| compound | case | functional | remark | result |
|---|---|---|---|---|
| clean tungsten (110) surface | reaction Zr(NMe2)4 → C8H23N4Zr* + H* (by C-H scission; Zr(NMe2)4 = tetrakis(dimethylamido)zirconium), supercell area of 1.13 nm² | optB88-vdW//r²SCAN+rVV10 | not checked against measurements | reaction energy (from the separated reactants to the adsorbed products, with the surface annealed) -4.19 eV |
| amorphous HfO2 film surface with an areal OH density of 6.7/nm² | HfCl4 adsorbed on a full inhibitor layer of 3-hexyne (bound by hexyne + H* → C6H11*; 2.5 per nm²), supercell area of 1.19 nm² | rev-vdW-DF2//r²SCAN+rVV10 | not checked against measurements; one patch of a glass that a learned potential made | molecular adsorption energy (negative if bound) -1.07 eV |